Calculated properties

monoclinic iron molybdenum sulfide FeMo2S4 (No. 15) was studied in HSE, where its calculated band gap equals 1.1 eV.
triclinic dysprosium vanadium oxide Dy5V2O12 (No. 2) was studied in HSE (remark: 4f levels left out), where its calculated band gap equals 1.8 eV.
Hf3Te4 (P63/m) was studied in HSE, where its calculated band gap equals 0.0 eV.
cubic barium yttrium tantalum sulfide Ba2YTaS6 (No. 225) was studied in HSE, where its calculated band gap equals 1.3 eV.
Within HSE, monoclinic Na4P4O12·4H2O is found to have a calculated band gap of 7.2 eV.
Within HSE, Ce6S5Cl (C2/m) is found to have a calculated band gap of 0.0 eV.
cubic barium tin sulfide Ba3SnS4 (No. 221) was studied in HSE, where its calculated band gap equals 1.4 eV.
Within HSE, CdGaBrCl4 (C2/m) is found to have a calculated band gap of 4.3 eV.
Within HSE, triclinic C13H9Cl2N5OS2 (No. 2) is found to have a calculated band gap of 3.9 eV.
Rb3PbCr2Cl9 (C2) was studied in HSE, where its calculated band gap equals 2.4 eV.
Within r²SCAN, V12IrPt3 (Pmmm) is found to have a calculated band gap of 0.0 eV.
Within HSE, BiSnF7 (P21/c) is found to have a calculated band gap of 5.5 eV.
orthorhombic Cl2K5O2Rb (No. 38) was studied in HSE, where its calculated band gap equals 2.3 eV.
C10H2Cl4F3NO2 (P-1) was studied in HSE, where its calculated band gap equals 3.6 eV.
Within HSE, trigonal SnTe2 (tin ditelluride) (No. 164) is found to have a calculated band gap of 0.0 eV.
Within HSE, monoclinic Li5O5Sb (No. 12) is found to have a calculated band gap of 5.0 eV.